Simulation summary

AuPd<sub>3</sub> (space group Cmmm); DFT-PBEsol; mass per unit volume 14.14 g/cm³; average nearest-neighbour interatomic distance 2.776 Å; a 5.564 Å; b-axis lattice constant 7.849 Å; unit-cell edge length c 2.776 Å; mean distance d<sub>avg</sub> of the 12 nearest atoms from the Au site 2.778 Å